Computed values

CaTi2O4 (space group Cmcm)
functional: DFT-HSE06
magnetization M: 0.00 μB per atom

K13Sc24S40 (space group Cm)
functional: r2SCAN+rVV10
K0: 62 GPa